First-principles data

LDA gives MgHg2N2 [P-3m1, trigonal] (remark: doubtful: it includes the strain energy of another functional's geometry) a ΔEf of 0.39 eV/atom.
r2SCAN predicts that ordered MoS1.5Se0.5 [P-3m1, trigonal] (remark: doubtful: it includes the strain energy of another functional's geometry) has a ΔEf of -0.90 eV/atom.
MS2 predicts that ordered Zr0.5Ti0.5NbN2 [R3m, rhombohedral] (remark: doubtful: it includes the strain energy of another functional's geometry) has a ΔEf of -1.37 eV/atom.
When PdS2 (Pbca) is measured, the formation enthalpy is -81.2 kJ/mol (298 K). r2SCAN predicts that PdS2 [I4_1/amd, tetragonal] (remark: doubtful: it includes the strain energy of another functional's geometry) has a ΔEf of 0.10 eV/atom.
PET-MAD-S 1.6 (machine-learned potential) gives Sc2AlN3 [C2/m, monoclinic] a ΔEf of -1.87 eV/atom.
MACE-MPA-0 (machine-learned potential) predicts that 2H-CrSe2 (remark: doubtful: it includes the strain energy of another functional's geometry) has a ΔEf of -0.41 eV/atom.
r2SCAN gives ordered GaP0.5As0.25Sb0.25 [Pm, monoclinic] a ΔEf of -0.37 eV/atom.
rev-vdW-DF2 predicts that VReS2Se2 [P-6m2, hexagonal] has a ΔEf of -0.56 eV/atom.